Simulation summary

r²SCAN gives the neutral Pd vacancy (site 1 of 4) in In₂Pd₉La in P4/mmm (calculated in a cell of 24 atoms) an average outward breathing displacement of the defect's nearest neighbours of -0.004 Å and a max. displacement of host atoms of 0.026 Å.